DFT results

[optPBE-vdW] cation-ordered rock salt Li3NbO4, yttrium at the niobium position (Y_Nb), 1 in every 4 substituted: substitution energy = 4.40 eV
[DFT (r2SCAN)] trigonal SrAu2AgZn2(10-10) surface in P-3m1, No. 164, 3.9 Å slab: mean distance to the nearest neighbour = 2.705 Å, distance between the film's outermost nuclei = 2.477 Å, shortest distance between two atoms = 2.615 Å
[DFT (r2SCAN)] orthorhombic La2Pt2SiGe3 in Amm2, No. 38: energy of formation = -1.01 eV per atom
[HISS] MoRu3Al2 in P4/mmm, (110) surface, 8.4 Å film (remark: doubtful: it includes the strain energy of another functional's geometry): surface energy = 2.77 J/m²
[r²SCAN+rVV10] BaSbAsO6 in P312, (11-20) surface, 10.3 Å film: ionization potential = 7.25 eV
[mTASK] rhombohedral NbS2H in R3m, No. 160, two-dimensional crystal, 2L: ionization potential = 6.64 eV
[MACE-MPA-0 (machine-learned potential)] monoclinic Zr2TiRuN4 in P2_1/m, No. 11, neutral antisite titanium on the zirconium sublattice (Ti_Zr) (site 1 of 2), 32-atom supercell, referenced to the pure elements: defect formation energy = 0.03 eV
[DFT-PBEsol] tetragonal ScNi2Ge3 in I4/mmm, No. 139: bulk modulus = 126 GPa
[DFT-PBEsol] cubic Pt7Sn in Fm-3m, No. 225, neutral antisite platinum on the tin sublattice (Pt_Sn), supercell of 32 atoms, under platinum-rich conditions (remark: doubtful): defect formation energy = 0.26 eV
[SCAN+rVV10] orthorhombic Sc2SbS(001) surface in Pnma, No. 62, 13.1 Å slab (remark: doubtful: it includes the strain energy of another functional's geometry): surface energy = 1.61 J/m²
[DFT (r2SCAN)] tetragonal FePd2Au in P4/mmm, No. 123 (remark: doubtful: it relaxed to a cell whose proportions differ from the given one's by over 8%): volume = 15.1 Å³ per atom
[DFT-PBEsol] tetragonal Ba2TiRuO6 in P4/mmm, No. 123, nitrogen at the oxygen position (N_O) (next to 2 Ru), 1 in every 18 substituted: density of states within about 0.4 eV of the Fermi level = 0.275 states/eV per atom
[DFT (r2SCAN)] Cu2C3S3 in P-1, Ga substituting for C (site 1 of 3), 1 in 12: mean distance from the doped site to its 2 nearest neighbours = 1.940 Å, change in volume per atom = 2.062 %
[DFT (r2SCAN)] OII-HfO2, tungsten at the hafnium position (W_Hf), 1 in every 8 substituted: lattice constant a = 5.526 Å, lattice constant b = 3.316 Å, lattice constant c = 6.526 Å, mean distance from the doped site to its 9 nearest neighbours = 2.314 Å, change in volume per atom = 0.567 %
[MACE-MPA-0 (machine-learned potential)] Zr4C3O in Cmmm, neutral C vacancy (site 2 of 2), 32-atom cell, from the pure elements: defect formation energy = 1.52 eV
[rev-vdW-DF2] orthorhombic V6TeSe3 in Amm2, No. 38 (remark: doubtful: it relaxed to a cell whose proportions differ from the given one's by over 8%): energy of formation = -0.45 eV per atom
[DFT (r2SCAN)] cubic Ti2RuRh in Fm-3m, No. 225, neutral hydrogen interstitial defect (H_i), cell size N_atoms = 32: density of states within about 0.4 eV of the Fermi level = 0.826 states/eV per atom
[DFT-PBEsol] tetragonal CaIrNiP2 in I-4m2, No. 119, tellurium at the phosphorus position (Te_P), 1 in every 10 substituted: density of states within about 0.4 eV of the Fermi level = 0.494 states/eV per atom
[HSEsol] rhombohedral KLi2AsBr6 in R-3, No. 148: computed band gap = 3.92 eV
[DFT (LDA)] orthorhombic YTeBr in Pmmn, No. 59, two-dimensional crystal, 1 monolayer: ionization potential = 5.65 eV
[DFT-PBEsol] monoclinic In2SnBr2I2(001) surface in C2/m, No. 12, 15.0 Å slab: surface energy = 0.15 J/m²
[DFT (r2SCAN)] V4Ru3Co in P4/mmm, (110) surface, 8.4 Å film (remark: doubtful): net moment = 0.19 μB per atom
[vdW-DF2] trigonal CaY2Te3(11-20) surface in P-3m1, No. 164, 8.7 Å slab (remark: doubtful: it includes the strain energy of another functional's geometry): surface energy = 0.62 J/m²
[hybrid DFT (HSE06)] monoclinic Lu2Ti2O7 in C2/m, No. 12, neutral oxygen vacancy defect (Vac_O) (3-fold site), 33-atom supercell, referenced to the pure elements: defect formation energy = 6.30 eV
[DSH] orthorhombic BaGa2B2O7 in Cmcm, No. 63: computed widest gap near the Fermi level = 8.055 eV, computed gap between filled and empty levels = 8.055 eV
[r²SCAN+rVV10] trigonal Sn3Ge2Si7 in P3m1, No. 156, lead at the tin position (Pb_Sn) (site 3 of 3), 1 in every 9 substituted: substitution energy = 0.71 eV
[rev-vdW-DF2] monoclinic HfTiMoSi6 in P2, No. 3, zirconium at the hafnium position (Zr_Hf), 1 in every 4 substituted: density of states within about 0.4 eV of the Fermi level = 0.291 states/eV per atom
[DFT (LDA)] orthorhombic ZrNb2Mo2(001) surface in Cmcm, No. 63, 9.3 Å slab (remark: doubtful: it includes the strain energy of another functional's geometry): surface energy = 2.54 J/m²
[PET-OMat-S (machine-learned potential)] La4Te3S in R-3m: bulk modulus = 58 GPa
[N12] triclinic LaPd8In2(010) surface in P-1, No. 2, 12.3 Å slab: work function = 4.25 eV
[hybrid DFT (HSE06)] hexagonal Sr4OCl6 in P6_3mc, No. 186, neutral helium interstitial defect (He_i), 44-atom supercell, referenced to the pure elements: defect formation energy = 0.16 eV
[LDA+U] cubic AgBC4N4 in P-43m, No. 215, zinc at the silver position (Zn_Ag), Zn doping level: 25%: computed widest gap near the Fermi level = 3.787 eV, computed gap between filled and empty levels = 0.000 eV